Calculated properties

When BaSr2ZrAl2O9 (P-3m1, #164) ((0001) plane strained biaxially by -0.5%) is calculated with r2SCAN+SOC, the mean atomic volume is 12.2 Å^3/atom.
We ran r2SCAN+D3(BJ) on the hafnium tin platinum selenide HfSnPt2Se8 (P2/m, #10) (under uniaxial strain of +1.2% in the [100] direction) and found that its mean atomic volume is 23.8 Å^3/atom.
We ran PBEsol on TaPtSi (Pnma) and found that its mean atomic volume is 14.9 Å^3/atom.
When the gold antimonide AuSb (Cmcm, #63) is calculated with PBEsol, the mean atomic volume is 24.3 Å^3/atom.
When the rubidium indium bismuth iodide Rb2InBiI6 (R3, #146) (pressure: 1 GPa) is calculated with mBEEF, the mean atomic volume is 46.1 Å^3/atom.
When PF3 (Ama2) (at 1.5 GPa) is calculated with HSE06+D3(BJ), the mean atomic volume is 15.6 Å^3/atom.
When intermetallic NiIn2 (Fm-3m, #225) ((001) plane strained biaxially by +2%) is calculated with SevenNet-l3i5 (machine-learned potential), the mean atomic volume is 20.7 Å^3/atom.
When Ga2TeS (P63mc) (at 4 GPa) is calculated with LDA, the mean atomic volume is 22.6 Å^3/atom.
We ran PBEsol on ordered Ga0.25Al0.75N (R-3m, #166) and found that its mean atomic volume is 8.6 Å^3/atom.
When the lithium tantalum oxide Li5TaO5 (C2/m, #12) is calculated with PBEsol, the mean atomic volume is 9.6 Å^3/atom.
We ran r²SCAN on AgPd (I41/amd) and found that its mean atomic volume is 16.0 Å^3/atom.
We ran r²SCAN on Ba2MgF6 (I4/mmm) (-0.75% biaxial strain in the (001) plane) and found that its mean atomic volume is 14.7 Å^3/atom.